{"compound": "*(CH₃)₂NNH₂ → *CH₃N(CH₂)NH₂ + *H on PF₃*-precovered Mo(110), 3.6 PF₃* nm⁻²", "system": "slab area 1.12 × 10⁻¹⁴ cm² per cell", "method": "harmonic transition-state theory on rev-vdW-DF2", "remark": "this method missed its lab check on clean surfaces' barriers; may be too fast, as any rise to the separated fragments isn't counted", "log10 of the forward rate constant in s⁻¹ at 200 °C": 7.5, "log10 of the forward rate constant in s⁻¹ at 300 °C": 8.4, "log10 of the forward rate constant in s⁻¹ at 400 °C": 9.1}
{"compound": "reaction Al(C2H5)3* → Al(C2H5)2* + C2H5* on Al/Ni-terminated NiAl(110) precovered with 3.0 Me-amd per nm²", "system": "1.64 nm² cell, Me-amd: N,N'-dimethylacetamidinate", "method": "harmonic transition-state theory on RPBE//rev-vdW-DF2", "remark": "the barrier may be too high, as the path starts above the reactants' lowest state; may be too fast, as any rise to the separated fragments isn't counted; the reactant is unbound in this method, so this means little", "log10 of the forward rate constant in s⁻¹ at 200 °C": -41.0, "log10 of the forward rate constant in s⁻¹ at 300 °C": -32.3, "log10 of the forward rate constant in s⁻¹ at 400 °C": -26.2}
{"compound": "the reaction Ru(acac)(CO)2* → Ru(acac)(CO)* + CO* on Ru(0001)", "system": "acac: acetylacetonate", "method": "harmonic transition-state theory on rev-vdW-DF2", "remark": "this method missed its lab check on barriers; a ligand is bound by another atom than usual", "log10 of the forward rate constant in s⁻¹ at 200 °C": 10.6, "log10 of the forward rate constant in s⁻¹ at 300 °C": 11.3, "log10 of the forward rate constant in s⁻¹ at 400 °C": 11.9}
{"compound": "reaction AlH(Me-amd)* → AlH* + Me-amd* on Al-terminated Ni2Al3(10-11)", "system": "Me-amd: N,N'-dimethylacetamidinate", "method": "harmonic transition-state theory on rev-vdW-DF2", "remark": "this method missed its lab check on barriers", "log10 of the forward rate constant in s⁻¹ at 200 °C": 6.0, "log10 of the forward rate constant in s⁻¹ at 300 °C": 7.4, "log10 of the forward rate constant in s⁻¹ at 400 °C": 8.4, "base-10 logarithm of the per-site reverse rate constant in s⁻¹ at 300 °C and unit coverages": 5.4}
{"compound": "reaction TiCl4* → TiCl3* + Cl* on Al-terminated γ-TiAl(110) precovered with 3.7 CH3CH(CH2)CH3 per nm²", "system": "slab area 1.37 × 10⁻¹⁴ cm² per cell", "method": "harmonic transition-state theory on optB88-vdW//rev-vdW-DF2", "remark": "the same calculation in rev-vdW-DF2 missed its lab check on clean surfaces' barriers; the layer rearranges into a higher form than its reference, and a lower one may exist; the barrier may be too high, as the path starts above the reactants' lowest state; the surface itself rearranges; may include a further rebuilding of the surface; may be too fast, as any rise to the separated fragments isn't counted", "log10 of the forward rate constant in s⁻¹ at 200 °C": 10.3, "log10 of the forward rate constant in s⁻¹ at 300 °C": 10.9, "log10 of the forward rate constant in s⁻¹ at 400 °C": 11.3}
{"compound": "the reaction HBr* + O* → OH* + Br* on Mo/Si-terminated tetragonal MoSi2(110)", "method": "harmonic transition-state theory on r2SCAN+rVV10//rev-vdW-DF2", "remark": "the same calculation in rev-vdW-DF2 missed its lab check on barriers", "log10(kf/s⁻¹) at 200 °C, per site at unit coverages": 9.6, "log10(kf/s⁻¹) at 300 °C, per site at unit coverages": 10.1, "log10(kf/s⁻¹) at 400 °C, per site at unit coverages": 10.4, "base-10 logarithm of the per-site reverse rate constant in s⁻¹ at 300 °C and unit coverages": 3.8}
{"compound": "Hf(HBr)(NH₂)Br₂* fragmentation step giving Hf(NH₂)Br₂* + HBr* on a HfN(100) slab with an Hf/N mixed termination", "method": "harmonic transition-state theory on rev-vdW-DF2", "remark": "this method missed its lab check on barriers; a structure isn't fully relaxed; a bond is so stretched that an adsorbate may be little more than its pieces; freeing the products takes more than this barrier; the barrier may be far too high, as the path may not begin at the reactant's lowest pose; only an estimate, as no saddle converged; a reactant or product has no intact minimum", "log10 of the forward rate constant in s⁻¹ at 200 °C": 7.2, "log10 of the forward rate constant in s⁻¹ at 300 °C": 8.1, "log10 of the forward rate constant in s⁻¹ at 400 °C": 8.7}
{"compound": "SiH₄* + Cl* → SiH₃* + HCl* step on Si-terminated CoSi₂(111) bearing a Cl precoverage of 9.9 atoms per nm²", "system": "slab area 1.12 × 10⁻¹⁴ cm² per cell", "method": "harmonic transition-state theory on r2SCAN+rVV10//rev-vdW-DF2", "remark": "the same calculation in rev-vdW-DF2 missed its lab check on clean surfaces' barriers; the surface itself rearranges; the layer rearranges into a lower form than its reference; the layer has a lower arrangement that the search missed; the barrier may be too high, as the path starts above the reactants' lowest state; the layer rearranges into a higher form than its reference, and a lower one may exist; may include a further rebuilding of the surface", "log10(kf/s⁻¹) at 200 °C, per site at unit coverages": -24.4, "log10(kf/s⁻¹) at 300 °C, per site at unit coverages": -18.4, "log10(kf/s⁻¹) at 400 °C, per site at unit coverages": -14.1}
{"compound": "reaction Ti(N(CH3)2)2Cl2* + Si* → Ti(N(CH3)2)2Cl* + SiCl* on Si-terminated C49-TiSi2(021) (axes a < c < b)", "method": "harmonic transition-state theory on rev-vdW-DF2", "remark": "this method missed its lab check on barriers", "log10(kf/s⁻¹) at 200 °C, per site at unit coverages": 6.4, "log10(kf/s⁻¹) at 300 °C, per site at unit coverages": 7.4, "log10(kf/s⁻¹) at 400 °C, per site at unit coverages": 8.0, "base-10 logarithm of the per-site reverse rate constant in s⁻¹ at 300 °C and unit coverages": 5.5}
{"compound": "reaction Ir(EtCp)(cod)* + O* → Ir(cod)* + cyclo[C(CH2CH3)(O)CHCHCHCH]* on Ir(211)", "system": "cod: 1,5-cyclooctadiene", "method": "harmonic transition-state theory on RPBE//rev-vdW-DF2", "remark": "an adsorbate's ring lies on the surface, and has nearly left its metal; the saddle is only one stage's, and another may be higher; the barrier may be far too high, as the path may not begin at the reactant's lowest pose; DFT didn't follow the whole path", "log10(kf/s⁻¹) at 200 °C, per site at unit coverages": -7.5, "log10(kf/s⁻¹) at 300 °C, per site at unit coverages": -3.9, "log10(kf/s⁻¹) at 400 °C, per site at unit coverages": -1.4}
{"compound": "dissociation of adsorbed CCHCHCHCHC into adsorbed CCHCHCCHC and H on the Al/Ru-terminated RuAl(110) surface", "method": "harmonic transition-state theory on optB88-vdW//rev-vdW-DF2", "remark": "the same calculation in rev-vdW-DF2 missed its lab check on barriers", "log10 of the forward rate constant in s⁻¹ at 200 °C": 7.2, "log10 of the forward rate constant in s⁻¹ at 300 °C": 8.3, "log10 of the forward rate constant in s⁻¹ at 400 °C": 9.1, "base-10 logarithm of the per-site reverse rate constant in s⁻¹ at 300 °C and unit coverages": 7.9}
{"compound": "bond-breaking step H₂O₂* → OOH* + H* on chlorine-precovered rhodium (111), 6.0 Cl nm⁻²", "system": "slab area 1.01 × 10⁻¹⁴ cm² per cell", "method": "harmonic transition-state theory on RPBE//rev-vdW-DF2", "remark": "an adsorbed state may be short-lived", "log10 of the forward rate constant in s⁻¹ at 200 °C": 5.2, "log10 of the forward rate constant in s⁻¹ at 300 °C": 6.5, "log10 of the forward rate constant in s⁻¹ at 400 °C": 7.4, "base-10 logarithm of the per-site reverse rate constant in s⁻¹ at 300 °C and unit coverages": 10.8}
{"compound": "surface decomposition of C₂H₅* to C₂H₄* + H* on the Si termination of Mo₅Si₃(110)", "method": "harmonic transition-state theory on optB88-vdW//rev-vdW-DF2", "remark": "the same calculation in rev-vdW-DF2 missed its lab check on barriers", "log10 of the forward rate constant in s⁻¹ at 200 °C": 0.7, "log10 of the forward rate constant in s⁻¹ at 300 °C": 2.8, "log10 of the forward rate constant in s⁻¹ at 400 °C": 4.2, "base-10 logarithm of the per-site reverse rate constant in s⁻¹ at 300 °C and unit coverages": -0.4}
{"compound": "the reaction SiH3Cl* → SiH2Cl* + H* on Si-terminated TaSi2(10-12) precovered with 7.9 Br per nm²", "system": "1.53 nm² cell", "method": "harmonic transition-state theory on r2SCAN+rVV10//rev-vdW-DF2", "remark": "the same calculation in rev-vdW-DF2 missed its lab check on clean surfaces' barriers; the surface itself rearranges; an adsorbed state may be short-lived; the layer has a lower arrangement that the search missed; may include a further rebuilding of the surface", "log10 of the forward rate constant in s⁻¹ at 200 °C": -0.9, "log10 of the forward rate constant in s⁻¹ at 300 °C": 1.1, "log10 of the forward rate constant in s⁻¹ at 400 °C": 2.5}
{"compound": "Al(CH₃)₂F* → Al(CH₃)F* + CH₃* on D0₂₃ ZrAl₃(110) (Al-terminated)", "method": "harmonic transition-state theory on optB88-vdW//rev-vdW-DF2", "remark": "the same calculation in rev-vdW-DF2 missed its lab check on barriers", "log10 of the forward rate constant in s⁻¹ at 200 °C": 12.7, "log10 of the forward rate constant in s⁻¹ at 300 °C": 12.7, "log10 of the forward rate constant in s⁻¹ at 400 °C": 12.7, "base-10 logarithm of the per-site reverse rate constant in s⁻¹ at 300 °C and unit coverages": 11.1, "log10 of the fraction of gas-phase collisions with the surface that lead to reaction at 300 °C": 0.0}
{"compound": "reaction Hf(Cp)* → Hf* + (Cp)* on Si-terminated HfSi(210) (axes b < c < a)", "method": "harmonic transition-state theory on r2SCAN+rVV10//rev-vdW-DF2", "remark": "the same calculation in rev-vdW-DF2 missed its lab check on barriers; a much lower path may exist", "log10 of the forward rate constant in s⁻¹ at 200 °C": -11.7, "log10 of the forward rate constant in s⁻¹ at 300 °C": -7.4, "log10 of the forward rate constant in s⁻¹ at 400 °C": -4.3, "base-10 logarithm of the per-site reverse rate constant in s⁻¹ at 300 °C and unit coverages": 8.9}